hexagonal ordered KSe$_{0.5}$S$_{0.5}$ (P6$_{3}$mc, No. 186), biaxially strained by +4.5% in the (0001) plane, cell otherwise fixed / MACE-MPA-0 (machine-learned potential) / E$_{strained}$ − E$_{unstrained}$ 17.79 meV atom⁻¹ / average in-plane stress (tensile positive) 1.736 GPa
tetragonal SnCd$_{4}$Se$_{5}$ (I$\bar{4}$, No. 82), biaxially strained by +3% in the (001) plane, cell otherwise fixed / r2SCAN+rVV10+SOC / E$_{strained}$ − E$_{unstrained}$ 15.95 meV atom⁻¹ / average in-plane stress (tensile positive) 2.673 GPa
hexagonal Hf$_{2}$GeN (P6$_{3}$/mmc, No. 194), (0001) in-plane biaxial strain of +2.4% / r2SCAN (remark: doubtful) / E$_{strained}$ − E$_{unstrained}$ 11.27 meV atom⁻¹
trigonal Na$_{2}$ThP$_{2}$ (P$\bar{3}$m1, No. 164), uniaxially strained by +3% along [0001] / r2SCAN / E$_{strained}$ − E$_{unstrained}$ 3.459 meV atom⁻¹ / uniaxial stress σ (positive in tension) 1.442 GPa
Cd3Zn3S2Te4 (P3m1), +2.25% shear strain between [1-100] and [0001] / r2SCAN / E$_{strained}$ − E$_{unstrained}$ 0.674 meV atom⁻¹ / shearing stress 0.338 GPa
RaAlInTe4 (I222), +1.2% uniaxial strain along [100] / r2SCAN / E$_{strained}$ − E$_{unstrained}$ 0.819 meV atom⁻¹ / uniaxial stress σ (positive in tension) 0.566 GPa
orthorhombic Si$_{2}$CN$_{4}$ (Aea2, No. 41), (001) in-plane biaxial strain of -0.5% / r2SCAN+D4 / E$_{strained}$ − E$_{unstrained}$ 0.780 meV atom⁻¹ / average in-plane stress (tensile positive) -1.877 GPa
tetragonal Hf$_{4}$RhZn (P4/mmm, No. 123), (001) in-plane biaxial strain of +2% / MACE-MPA-0 (machine-learned potential) / E$_{strained}$ − E$_{unstrained}$ 6.842 meV atom⁻¹ / average in-plane stress (tensile positive) 2.990 GPa
orthorhombic Cs$_{2}$AuAs (Cmcm, No. 63), biaxially strained by +1.5% in the (001) plane, cell otherwise fixed / LDA (remark: doubtful: it relaxed to a cell whose proportions differ from the given one's by over 8%) / E$_{strained}$ − E$_{unstrained}$ 3.202 meV atom⁻¹ / average in-plane stress (tensile positive) 1.018 GPa
orthorhombic GeAsSe (Pnna, No. 52), uniaxially strained by +0.75% along [010] / rVV10 / E$_{strained}$ − E$_{unstrained}$ 0.214 meV atom⁻¹ / uniaxial stress σ (positive in tension) 0.342 GPa
cubic cadmium peroxide (Pa$\bar{3}$, No. 205), (110) in-plane biaxial strain of -3.6% / r2SCAN+D3(BJ) / E$_{strained}$ − E$_{unstrained}$ 16.37 meV atom⁻¹ / average in-plane stress (tensile positive) -5.826 GPa
InGa5B2Sb8 (R3m), -3% uniaxial strain along [11-20], other dimensions held / HSE06 / E$_{strained}$ − E$_{unstrained}$ 7.988 meV atom⁻¹ / uniaxial stress σ (positive in tension) -3.351 GPa
monoclinic KBiO$_{2}$ (C2/c, No. 15), biaxially strained by +3% in the (010) plane, cell otherwise fixed / PET-MAD-S 1.6+D3(BJ) (machine-learned potential) / E$_{strained}$ − E$_{unstrained}$ 11.90 meV atom⁻¹ / average in-plane stress (tensile positive) 3.226 GPa
MgSc2HfN4 (P2/m), +3% uniaxial strain along [100], other dimensions held / PET-OMAD-S (machine-learned potential) / E$_{strained}$ − E$_{unstrained}$ 12.05 meV atom⁻¹ / uniaxial stress σ (positive in tension) 11.28 GPa
trigonal AlBP$_{2}$ (P3m1, No. 156), uniaxially strained by +1.5% along [1$\bar{1}$00] / MS1 / E$_{strained}$ − E$_{unstrained}$ 2.110 meV atom⁻¹ / uniaxial stress σ (positive in tension) 2.836 GPa
cubic aluminium nitride (F$\bar{4}$3m, No. 216), (001) in-plane biaxial strain of -1% / LDA / E$_{strained}$ − E$_{unstrained}$ 1.874 meV atom⁻¹ / average in-plane stress (tensile positive) -3.001 GPa